Simulation summary

AgAl2SbTe2 (space group I-4m2), carriers: holes | PBEsol, with HSE06's band energies | percentage of hole resistivity due to acoustic phonon scattering (rounded to the nearest 5%): 5 % | hole DOS effective mass from the HSE06 band structure: 0.35 m₀
ZrS2 (zirconium(IV) sulfide) (space group P-3m1) | PBEsol, with HSE06's band energies | percentage of hole resistivity due to acoustic phonon scattering (rounded to the nearest 5%): 15 % | momentum scattering time of holes: 13 fs | hole mobility μ_h along the tetragonal, trigonal or hexagonal c axis: 72 cm2/V·s | hole mobility along the highest-mobility axis (full matrix elements): 72 cm2/V·s | absolute value of the Seebeck coefficient S at p = 10¹⁸ cm⁻³ (p-type, same model): 510 μV/K | hole DOS effective mass from the HSE06 band structure: 1.90 m₀
Be5Te4S (space group P2_1) | PBEsol, with HSE06's band energies | percentage of hole resistivity due to acoustic phonon scattering (rounded to the nearest 5%): 15 % | momentum scattering time of holes: 140 fs | hole mobility along the highest-mobility axis (full matrix elements): 650 cm2/V·s | absolute value of the Seebeck coefficient S at p = 10¹⁸ cm⁻³ (p-type, same model): 350 μV/K | hole DOS effective mass from the HSE06 band structure: 0.50 m₀ | weighted hole mobility μ(m*_DOS/m_e)^(3/2): 160 cm2/V·s
WMoSe4 (space group P-6m2), carriers: holes | PBEsol, with HSE06's band energies | percentage of hole resistivity due to acoustic phonon scattering (rounded to the nearest 5%): 20 % | hole DOS effective mass from the HSE06 band structure: 0.78 m₀